Simulation summary

[LDA, Reuss's bound, as under hydrostatic pressure] 2H-MoSe2: bulk modulus = 42 GPa [experiment: bulk modulus = 45.7 GPa]